With BEEF-vdW on rev-vdW-DF2 geometries, we obtain for an ordered monolayer of the amine C6H7N (R-NH2 → RNH2*, R = phenyl) on bare Re(0001) surface (5.08 molecules per nm², 2 per cell) (remark: this kind of calculation missed its lab check; such changes were mostly too negative; not every molecule is bonded to the surface) an overlayer-induced change in work function ΔW of -1.82 eV.